Computed values

Be2AlAsSe2 (Pmn2_1, No. 31) by DFT (r2SCAN) -> theoretical band gap 1.75 eV
LaB2C2 (P4/mbm, No. 127) by r2SCAN+rVV10 -> density 5.31 g/cm³, energy above competing phases -97 meV/atom, cohesive energy 6.99 eV/atom, states at Fermi level 0.18 per eV per atom
K2CaGe2Te2O12 (R-3) by DFT (r2SCAN) -> field gradient Vzz at K -3.92 10²¹ V/m², asymmetry η of the gradient at K 0.00, quadrupole resonance frequency of ³⁹K 2.86 MHz, quadrupole coupling of ³⁹K 5.71 MHz
AgBiSbAs5P8 (Pnma) by DFT (r2SCAN) -> density 4.52 g/cm³, energy above competing phases 34 meV/atom, cohesive energy 3.07 eV/atom
Ta4FeP (P4/mcc, No. 124) by DFT (PBEsol) -> net moment 0.00 μB per atom
ThIr3B2 (P6/mmm, No. 191) by DFT (r2SCAN) -> largest atomic moment 0.11 μB, magnetisation 0.03 T, size of the spin polarisation at Fermi level 11 %
K2LiVO4 (I-4, No. 82) by QSGW -> least direct gap by QSGW 8.08 eV
LaNiAl4 (Cmcm, No. 63) by DFT (r2SCAN) -> energy of formation -0.55 eV per atom